Simulation summary

Ag2 Bi1 Hg6 O12 Sb1 (R3̄)
functional: SCAN+rVV10
mean atomic volume: 15.5 Å³ per atom

Cu2 Zn3 (Fdd2), (100) facet, d_slab = 6.5 Å
functional: BEEF-vdW
remark: doubtful: the cells may differ in a second way, such as a distortion that only some of them made, so their differences needn't come from the stated change
mean density of states in a window of roughly ±0.2 eV centred on EF: 0.340 states/eV per atom

Ca3 In1 N3 (P6₃/m), (0001) facet, d_slab = 12.5 Å
functional: DFT-PBEsol
CBM depth below vacuum: 3.24 eV

Y2Ir4CuP3 (P-4m2), Te substituting for P (4-fold site), 1 in 12
functional: DFT-PBEsol
ΔE_sub: 1.67 eV

PtAgCu3 (I4mm), neutral Ag-on-Pt antisite, 25-atom cell
functional: HISS
remark: doubtful
mean density of states in a window of roughly ±0.4 eV centred on EF: 0.262 states/eV per atom

Al3 C4 Ga1 Lu4 (Cm)
functional: r²SCAN+SOC
mean density of states in a window of roughly ±0.4 eV centred on EF: 0.115 states/eV per atom

Cu2 Ge3 O8 (C2/m), (100) facet, d_slab = 14.4 Å
functional: r²SCAN+D3(BJ)
remark: not the ground state
max. atomic spin moment ms: 0.709 Bohr magnetons

Ga2 N3 Sc1 (Cmc2₁)
functional: DFT-PBEsol
mean atomic volume: 12.2 Å³ per atom

As1 S5 Sc6 (C2/m)
functional: SevenNet-0 (machine-learned potential)
formation energy per atom: -1.81 eV/atom

O2 Te1 (Ima2), N_O (site 2 of 3), on 1 of 32 sublattice sites
functional: DFT-PBEsol
lattice parameter a: 6.908 Å
b-axis lattice constant: 13.14 Å
unit-cell parameter c: 4.282 Å
average distance from the dopant site to its 2 nearest neighbors: 2.016 Å
per-atom volume change ΔV/V0: -1.016 %

Cd3 Hg5 Se8 (Pm), Zn_Cd (site 1 of 3), on 1 of 6 sublattice sites
functional: DFT (LDA)
remark: doubtful: it includes the strain energy of another functional's geometry
ΔE_sub: -0.19 eV

SrLaPt2P2 (P-3m1), neutral Pt vacancy, 24-atom cell
functional: DFT-PBEsol
mean density of states in a window of roughly ±0.4 eV centred on EF: 0.315 states/eV per atom